Simulation summary

Task: estimate the DFT-HSE06 result for Y on Hf's site next to a vacancy of O in monoclinic HfO2 (P21/c) (on the O site with 3 Hf neighbours at a mean 2.08 Å, net spin 0 μB at charge -1 and 1 μB at charge -2) (remark: the pair isn't bound at some charges; from an extrapolated curve; such barriers missed their lab check, and real ones can be far lower).
Answer: Marcus capture barrier (electron capture at charge -1) 0.13 eV

Q: What does DFT-r2SCAN give for a complex of scandium at the silicon position and a silicon-site vacancy in 4H-SiC (P6_3mc) (Si(k) and Si(k) sites, total magnetization 1 μ_B (q = 0) and 2 μ_B (q = -1)) (remark: the same atoms are lower as another defect; the spin is unsure; may be a broken-symmetry spin state; such barriers missed their lab check, and real ones can be far lower)?
A: The Marcus capture barrier (electron capture at charge 0) is 1.33 eV and the Marcus capture barrier (hole capture at charge -1) is 0.12 eV.

Task: estimate the DFT-r2SCAN result for vanadium at the lanthanum position in A-La2O3 (total magnetic moment 2 μB for q = 0 and 3 μB for q = -1) (remark: one vibration describes it poorly; the host also self-traps holes; from an extrapolated curve; such barriers missed their lab check, and real ones can be far lower).
Answer: Marcus capture barrier (hole capture at charge -1) 0.65 eV

Q: What does DFT-HSE06 give for a complex of nitrogen at the oxygen position and an oxygen-site vacancy in beta-Ga2O3 (at O sites with 4 Ga neighbors (average 2.01 Å) and 3 Ga neighbors (average 1.87 Å), spin moment 0 μB in the +3 charge state and 1 μB in the +2 charge state) (remark: a lower electronic state was found; the pair isn't bound at some charges; the host also self-traps holes; from an extrapolated curve; such barriers missed their lab check, and real ones can be far lower)?
A: The Marcus capture barrier (hole capture at charge +2) is 0.33 eV.

Task: estimate the HISS result for a complex of antimony on a lattice site and antimony on a lattice site in Si (total magnetic moment 0 μB for q = +2 and 1 μB for q = +1) (remark: the pair isn't bound at some charges; depends on the cell's size; such barriers missed their lab check, and real ones can be far lower).
Answer: Marcus capture barrier (electron capture at charge +2) 1.06 eV

Q: What does HISS give for molybdenum at the zinc position in ZnO (total magnetic moment 0 μB for q = +4 and 1 μB for q = +3) (remark: an unsure charge correction; such barriers missed their lab check, and real ones can be far lower)?
A: The Marcus capture barrier (electron capture at charge +4) is 0.53 eV, the classical capture barrier from the configuration-coordinate curves (hole capture at charge +3) is 0.08 eV and the Marcus capture barrier (hole capture at charge +3) is 0.08 eV.

Q: What does HISS give for a complex of boron at the silicon position and antisite silicon on the nitrogen sublattice in beta-Si3N4 (N site surrounded by 3 Si atoms averaging 1.73 Å away, m_tot(q = 0) = 0 μB, m_tot(q = -1) = 1 μB) (remark: the same atoms are lower as another defect; one charge is never the lowest (negative U); such barriers missed their lab check, and real ones can be far lower)?
A: The Marcus capture barrier (electron capture at charge 0) is 0.03 eV.

Q: What does DD-r²SCAN give for a complex of carbon at the aluminum position and an oxygen-site vacancy in α-Al2O3 (R-3c) (total spin moment of 0 μB in the +3 charge state and 1 μB in the +2 charge state, with a metastable structure in the +2 charge state) (remark: it has rearranged away from the named sites; one charge is never the lowest (negative U); an unsure charge correction; such barriers missed their lab check, and real ones can be far lower)?
A: The Marcus capture barrier (electron capture at charge +3) is 1.45 eV, the classical capture barrier from the configuration-coordinate curves (hole capture at charge +2) is 1.55 eV and the Marcus capture barrier (hole capture at charge +2) is 1.49 eV.

Task: estimate the HISS result for tin at the magnesium position in MgO (total magnetic moment 0 μB for q = +2 and 1 μB for q = +1) (remark: one charge is never the lowest (negative U); such barriers missed their lab check, and real ones can be far lower).
Answer: Marcus capture barrier (electron capture at charge +2) 0.03 eV, classical capture barrier from the configuration-coordinate curves (hole capture at charge +1) 2.30 eV and Marcus capture barrier (hole capture at charge +1) 2.04 eV

Q: What does DD-r²SCAN give for technetium at the cadmium position in CdTe (total magnetic moment 4 μB for q = +1 and 5 μB for q = 0) (remark: the spin is unsure; from an extrapolated curve; such barriers missed their lab check, and real ones can be far lower)?
A: The Marcus capture barrier (electron capture at charge +1) is 1.51 eV, the classical capture barrier from the configuration-coordinate curves (hole capture at charge 0) is 0.00 eV and the Marcus capture barrier (hole capture at charge 0) is 0.00 eV.

Q: What does DFT-HSE06 give for platinum at the gallium position in GaP (total magnetic moment 2 μB for q = +1 and 3 μB for q = 0) (remark: the spin is unsure; such barriers missed their lab check, and real ones can be far lower)?
A: The Marcus capture barrier (hole capture at charge 0) is 0.05 eV.

Q: What does DFT-HSE06 give for a complex of calcium at the aluminum position and an aluminum-site vacancy in AlN (total spin moment of 2 μB in the -2 charge state and 1 μB in the -3 charge state, with a metastable structure in the -2 charge state) (remark: the pair isn't bound at some charges; the carrier changes its orbital on the way; such barriers missed their lab check, and real ones can be far lower)?
A: The Marcus capture barrier (electron capture at charge -2) is 1.80 eV and the Marcus capture barrier (hole capture at charge -3) is 1.29 eV.